Calculated properties

Calculations on a Na substitutional on Ba in Ba₂SrTeO₆ in R3̄, #148 (1 out of 8) with r2SCAN (remark: doubtful: the result may have an error that comes from the set-up or the analysis) yield an average nearest-neighbor distance at the 9-coordinate dopant site of 2.949 Å.